When Na2InO2F [Pmmn] is calculated with DFT-r2SCAN, the field gradient Vzz (In) is 12.1 ×10²¹ V/m², the field gradient's asymmetry (In) is 0.56, the quadrupole coupling size (In) is 225 MHz, the highest NQR line (In) is 36.5 MHz, the field gradient Vzz (F) is 0.30 ×10²¹ V/m² and the field gradient's asymmetry (F) is 0.50.
We ran DFT-r2SCAN on Ba2CuTaO6 [Fm-3m] and found that its field gradient Vzz (Ba) is 0.00 ×10²¹ V/m², its field gradient Vzz (Cu) is 0.038 ×10²¹ V/m², its field gradient's asymmetry (Cu) is 0.00, its quadrupole coupling size (Cu) is 0.202 MHz, its highest NQR line (Cu) is 0.101 MHz and its field gradient Vzz (Ta) is -0.052 ×10²¹ V/m².
When C14H18N12NiO8 [P-1] is calculated with r2SCAN+rVV10, the field gradient Vzz (Ni) is 2.13 ×10²¹ V/m², the field gradient's asymmetry (Ni) is 0.23, the quadrupole coupling size (Ni) is 8.33 MHz and the highest NQR line (Ni) is 4.20 MHz.
We ran DFT-r2SCAN on InB5O8(OH)2 [C2] and found that its field gradient Vzz (In) is -7.18 ×10²¹ V/m², its field gradient's asymmetry (In) is 0.18, its quadrupole coupling size (In) is 134 MHz, its highest NQR line (In) is 22.3 MHz, its field gradient Vzz (H) is 1.23 ×10²¹ V/m² and its field gradient's asymmetry (H) is 0.39.
When CaEu(CN2)Cl2 [Cm] is calculated with DFT-r2SCAN, the field gradient Vzz (Ca) is 1.27 ×10²¹ V/m², the field gradient's asymmetry (Ca) is 0.82, the quadrupole coupling size (Ca) is 1.25 MHz, the highest NQR line (Ca) is 0.249 MHz, the field gradient Vzz (Eu) is 4.29 ×10²¹ V/m² and the field gradient's asymmetry (Eu) is 0.04.
When AgAl4 [I4/mmm] is calculated with DFT-r2SCAN, the field gradient Vzz (Ag) is -0.28 ×10²¹ V/m² and the field gradient's asymmetry (Ag) is 0.00.
We ran DFT-r2SCAN on V3Pd2 [I4/mmm] and found that its field gradient Vzz (Pd) is -5.21 ×10²¹ V/m², its field gradient's asymmetry (Pd) is 0.08, its quadrupole coupling size (Pd) is 83.1 MHz and its highest NQR line (Pd) is 24.9 MHz.
When YMgGa [P63/mmc] is calculated with DFT-r2SCAN, the field gradient Vzz (Y) is -3.94 ×10²¹ V/m², the field gradient's asymmetry (Y) is 0.00, the field gradient Vzz (Mg) is -0.01 ×10²¹ V/m², the field gradient Vzz (Ga) is -3.27 ×10²¹ V/m², the field gradient's asymmetry (Ga) is 0.00 and the quadrupole coupling size (Ga) is 13.5 MHz.